DFT results

We ran r2SCAN ΔSCF on r2SCAN+rVV10 geometries on a C atom (in C2H2F3O2; bonded to 3 F and C) of reacted CF3COOH (turned into C2H2F3O2 (with H from the slab, on Si)) on dimerized (100) surface of Si0.5Ge0.5 with (2×1) periodicity and one hydrogen atom adsorbed on each dimer atom (areal coverage of 0.82 per square nanometer) (remark: not checked against measurements; one random arrangement of the alloy; other products may be lower) and found that its core-level C 1s binding-energy shift (relative to C bonded to 3 F and C in gaseous CF3COOH) is -2.08 eV, its initial-state part of the C 1s shift (relative to C bonded to 3 F and C in gaseous CF3COOH) is -0.66 eV and its final-state (screening) part of the C 1s shift (relative to C bonded to 3 F and C in gaseous CF3COOH) is -1.42 eV. We ran DFT (r2SCAN) on H_i defect in amorphous In-Ga-Zn oxide, cation ratio In:Ga:Zn = 3:2:1 (remark: a learned potential made the glass; not checked against measurements; leaves out levels buried in the valence band; some of its traps are shallow in r2SCAN, and may ionise in a larger cell) and found that its standard deviation over sites of the filled Kohn-Sham defect level (charge -1, as a hydroxyl beside two trapped electrons) is 0.27 eV. We ran r2SCAN-D4//ωB97X-D3(BJ) on gaseous Co(allyl)(CO)2 (name: (allyl)dicarbonylcobalt) (remark: not checked against measurements; the double hybrid and the other functionals disagree) and found that its vertical ionization energy is 7.27 eV, its adiabatic ionization energy is 7.21 eV and its adiabatic electron affinity is 1.06 eV. We ran DFT (PBEsol) on the anatase phase of TiO2 ((100) film at +3% biaxial strain, space group Imma, the ideal anatase cell's axes) (remark: the same calculation in r2SCAN+rVV10 missed its lab check; r2SCAN+rVV10 missed a lab check of how strain shifts anatase's soft mode) and found that its soft-mode frequency along a is 276 cm-1, its soft-mode frequency along b is 140 cm-1, its soft-mode frequency along c is 307 cm-1, its soft-mode share of the ionic permittivity along a is 0.69, its soft-mode share of the ionic permittivity along b is 0.97 and its soft-mode share of the ionic permittivity along c is 0.98. When gaseous Au (name: gold atom) is calculated with ωB97M-V//ωB97X-D3(BJ) (remark: not checked against measurements), the adiabatic ionization energy is 8.91 eV. We ran DFT (r2SCAN) on an O atom (bonded to 1 In, 1 Ga and 1 Zn; 2.56 Å from the defect) at interstitial H (charge +1; as a hydroxyl; nearest metals Ga at 2.4 Å, Zn at 2.4 Å, Zn at 2.5 Å, Zn at 2.8 Å and Ga at 2.9 Å) in a-InGaZnO4 (remark: not checked against measurements; a learned potential made the glass; without the cell's charged background, about 0.2 eV higher per unit of positive charge; with the core hole its sign may differ) and found that its initial-state O 1s binding-energy shift (relative to its element's mean in the defect-free film) is -0.20 eV and its initial-state O 1s binding-energy shift (relative to the same atom without the defect) is 0.08 eV. When interstitial O next to interstitial O in alpha-Al2O3 (space group R-3c) (charge 0, C2 symmetry, local vibrational mode: the highest of 4 found about its light atoms) is calculated with DFT (r2SCAN) (remark: its lab check passed, but had no case like this; the structure may be metastable in r2SCAN), the isotope shift of the harmonic wavenumber (¹⁸O in place of ¹⁶O at both of the defect's O) is -34.9 cm-1. We ran r2SCAN with semicore states on an O atom (bonded to 3 Ga at 1.87 to 1.95 Å) in a-In–Ga–Zn–O with cation ratio In:Ga:Zn = 2:2:1 (defect-free, melt-quenched sample 7) (remark: such values missed their lab check; a learned potential made the glass) and found that its quadrupole coupling C_Q of ¹⁷O is 6.48 MHz. When an H atom (neighbours Ga at 1.74 Å (which has 4 O), Ga at 1.77 Å (4 O); nearest O at 2.49 and 2.52 Å) at an O vacancy holding one H (charge +1; as H on metal; the missing O was bonded to 3 Ga; nearest metals Ga at 1.8 Å, Ga at 1.9 Å, Ga at 2.4 Å, Ga at 3.3 Å and Ga at 3.6 Å) in a-Ga2O3 is calculated with HSE06 on r2SCAN geometries (remark: such values missed their lab check, which had only other elements; a learned potential made the glass), the quadrupole coupling C_Q of ²H is 0.080 MHz and the field-gradient asymmetry η is 0.02. We ran r2SCAN on HSE06 geometries on F on O's site next to F on O's site in alpha-quartz SiO2 (space group P3221) (charge +1, spin 1/2, about C1 symmetry, nucleus: O with 2 Si at 1.58 to 1.64 Å, 3.38 Å from the atom with the most spin) (remark: this charge is never the stable one) and found that its quadrupole coupling eQVzz/h of ¹⁷O is -5.87 MHz and its net spin on the atom (in its Voronoi cell) is 0.043 electrons. When the aqueous conversion of [Co(CH3O3S)(H2O)5]⁺ (octahedral, quartet, ligand bound by 1 sulfuryl O) to [Co(CH3O3S)(H2O)4]⁺ (octahedral, quartet, ligand bound by 2 sulfuryl O) (balanced by liquid water; ligand, in any protonation state: methanesulfonate) is calculated with PBE0-D3(BJ)/SMD//B3LYP-D4 with no outer waters (remark: not checked against measurements), the standard Gibbs energy change at 25 °C is 15.3 kJ/mol. When the removal of one surface atom as ZnF2(g) on initially bare wurtzite ZnO(10-10) after substituting 2 F for each of 3.0 O per nm² (1.34 nm² surface cell) is calculated with RPBE//r2SCAN+rVV10 (remark: not checked against measurements; an upper bound), the removal energy (at the easiest site found, with any ligands taken from the surface) is 2.51 eV. When the tungsten–vacancy complex (W_Hf–Va_O) in monoclinic HfO2 (most stable geometry for each charge state) is calculated with hybrid DFT (HSE06) (remark: not checked against measurements), the relaxation volume (charge 0) is -4.1 Å³. When yttrium atom replacing tungsten next to a missing sulfur atom in a free-standing 2H-WS2 monolayer is calculated with hybrid DFT (HSE06) (remark: such sites, shapes and spins missed their lab check), the distance from the Y atom to its nearest neighbour, S (charge +1) is 2.56 Å, the Bader charge of the Y atom (charge +1) is 1.79 e, the distance from the Y atom to its nearest neighbour, S (charge 0) is 2.59 Å, the Bader charge of the Y atom (charge 0) is 1.76 e, the distance from the Y atom to its nearest neighbour, S (charge -1) is 2.59 Å and the Bader charge of the Y atom (charge -1) is 1.75 e. We ran DFT (LDA) on α-PbO2-type TiO2 with 1 Sc for Ti and 1 Sb for Ti in 8 formula units (lowest arrangement found, stress-free) (remark: the same calculation in r2SCAN+rVV10 missed its lab check; these methods wrongly put other TiO2 phases below rutile; the α-PbO2-type cell's phonons weren't tested) and found that its energy relative to the rutile phase is -25.3 meV per formula unit. When butanethiol adsorbed on pristine TiC(100) (1.21 nm² supercell) is calculated with rev-vdW-DF2//r2SCAN+rVV10 (remark: not checked against measurements), the molecular adsorption energy (negative if bound) is -0.95 eV. We ran B2GP-PLYP-D3(BJ)//ωB97X-D3(BJ) on the removal of one oxygen atom from an isolated TaOCl3 molecule to leave TaCl3 (remark: not checked against measurements; a ground state's spin is unsure) and found that its bond dissociation energy at 0 K is 8.32 eV. We ran r2SCAN with HSE06 band edges + a hydrogenic model with r2SCAN's band mass on a copper interstitial defect (Cu_i) in 3C-SiC (space group F-43m, #216) (at the chemical-potential limit giving the lowest formation energy, Δμ(Cu) = 0 eV (elemental reference)) (remark: a lower state may be missing; not checked against measurements) and found that its formation energy with Fermi level at valence band top (charge 0) is 5.30 eV. When a substitutional arsenic dopant (As_C) in diamond (C) (charge state +1) is calculated with DFT (PBEsol) (remark: from a small supercell, whose images affect the defect strongly), the distance from As to C (the 4 nearest C) is 1.77 Å and the stretching force constant between As and C (the 4 nearest C) is 29.8 eV/Å². We ran r2SCAN+rVV10//rev-vdW-DF2 on surface-bound SiF on the (111) facet of iridium (surface cell area 1.03 nm²) (remark: the surface itself rearranges; at best metastable in rev-vdW-DF2; lies above a mixture of thinner and denser layers in rev-vdW-DF2) and found that its mean formation energy per adsorbate (14.5 per nm², against HF(g), SiH4(g) and H2(g)) is -2.10 eV. When the gas-phase dissociative ionization e⁻ + SiEt(OMe)3 → SiEt(OMe)2⁺ + OCH3 + 2 e⁻ is calculated with B2GP-PLYP-D3(BJ)//ωB97X-D3(BJ) (remark: not checked against measurements), the thermochemical threshold energy at 0 K is 11.01 eV. We ran r2SCAN+rVV10 on tetragonal (P42/nmc) Hf0.5Zr0.5O2 with Ce on 6.25% of the cation sites (clamped to the polar phase's (111) plane at +3% biaxial strain, in its own lowest orientation, one quasi-random Hf15Zr15Ce2O64 cell) (remark: the tetragonal cell is distorted, and is tetragonal only on average) and found that its density is 8.016 g/cm³ and its effective polar phonon frequency is 277 cm-1. When an isolated pair of neutral Be and Zn atoms (lowest electronic state found, classical scattering by the repulsive part of the potential, by centre-of-mass energy) is calculated with scalar-relativistic CCSD(T) (remark: not checked against measurements; less sure, as one determinant describes the pair poorly), the momentum-transfer cross section (at 100 eV) is 1.80 Å², the momentum-transfer cross section (at 300 eV) is 0.952 Å², the momentum-transfer cross section (at 1000 eV) is 0.397 Å² and the momentum-transfer cross section (at 3000 eV) is 0.156 Å². When a molybdenum-on-aluminum antisite defect (Mo_Al) in Al8Mo3 (space group C2/m, #12) (Al 4i site having Mo as its 1NN at 2.55 Å, cell setting with β = 101°) is calculated with DFT (r2SCAN), the relaxation volume (220-site supercell) is 3.1 Å³ and the distance from the defect atom to the nearest Mo atom is 2.57 Å.